Calculated properties

gaseous CoH(chd)⁻ (quartet, anion of: (1,3-cyclohexadiene)hydridocobalt) was studied in ωB97X-D3(BJ) (remark: a ground state's spin is unsure), where its Co–H distance (center to ligand) equals 1.656 Å, its shortest Co–C bond length (central atom to ligand) equals 2.143 Å, its longest Co–C distance from the central atom to a ligand equals 2.150 Å and its H-Co-chd angle equals 178 degrees.

Within hybrid DFT (HSE06), Mo on the Zn site in wurtzite ZnO (P63mc, hexagonal) (in its lowest form at each charge) (remark: not checked against measurements) is found to have a thermodynamic transition level ε(+3/+2) relative to the valence band maximum at a hydrostatic volumetric strain of -1.5% of 1.009 eV, a thermodynamic transition level ε(+3/+2) relative to the valence band maximum at a hydrostatic volumetric strain of +1.5% of 1.172 eV, a (+3/+2) charge transition level above the VBM at -2% biaxial strain in the (001) plane of 0.970 eV, a (+3/+2) charge transition level above the VBM at +2% biaxial strain in the (001) plane of 1.255 eV, a CTL (+3/+2) from the valence band edge at -1% strain, [100] uniaxial loading, most favourable orientation of 1.057 eV and a CTL (+3/+2) from the valence band edge at +1% strain, [100] uniaxial loading, most favourable orientation of 1.096 eV.

the reaction cyclo[C(CH2)CHCHCHCH]* → cyclo[C(CH)CHCHCHCH]* + H* on Ir(211) was studied in rev-vdW-DF2 (remark: not checked against measurements), where its ΔE_r (each adsorbed species calculated separately) equals 0.14 eV.

Within HSE06 on r2SCAN geometries, an O atom (bonded to 4 In; 3.56 Å from the defect) at an O vacancy holding one H (charge -1; as H on metal; the missing O was bonded to 3 In and 1 Zn; nearest metals Zn at 1.6 Å, In at 2.1 Å, In at 2.2 Å, In at 3.6 Å and In at 3.7 Å) in non-crystalline In–Ga–Zn oxide with [In]:[Ga]:[Zn] = 4:1:1 (remark: such values missed their lab check; a learned potential made the glass; it may ionize in a larger cell; metals trap two of the electrons, and in HSE06 such forms are almost never as stable as charge +1; includes a lasting rearrangement of the glass; the sign means little, as η is near 1) is found to have a C_Q(¹⁷O) of -2.03 MHz.

the loss of one H atom from adsorbed BHF to the Rh(211) surface, leaving BF* and H* was studied in RPBE//rev-vdW-DF2 (remark: not checked against measurements), where its ΔE_r (each adsorbed species calculated separately) equals -1.31 eV.

an 8-monolayer-thick MoS2 film with AbA BcB CaC AbA BcB CaC AbA BcB stacking order (sites lettered from the bottom, anions in capitals) was studied in DFT (LDA) (remark: not checked against measurements), where its van der Waals gap between the facing atomic planes of layers 7 and 8 from the bottom equals 2.894 Å.

Substitutional Ti in bcc Mo was studied in RPBE (remark: the same calculation in PBEsol missed its lab check), where its diagonal component of the isotropic elastic dipole tensor, P_11 = P_22 = P_33 (positive for lattice expansion) equals -0.1 eV.

gaseous CH2FCH=CH2 (name: 3-fluoropropene) was studied in ωB97M-V//ωB97X-D3(BJ), where its carbon 2p content of the orbital vacated by vertical electron removal equals 89 %, its hydrogen 1s content of the orbital vacated by vertical electron removal equals 8 % and its root-mean-square radius of the orbital emptied on vertical ionisation equals 1.4 Å.